Simulation summary

Formula & Theory & High-frequency dielectric constant & Lowest optical phonon frequency at Γ [1/cm] & Highest optical phonon frequency for q → 0 including the nonanalytic term [1/cm] \\
\hline
xenotime-type lutetium arsenate & HSE06 & 3.24 & 104 & 959 \\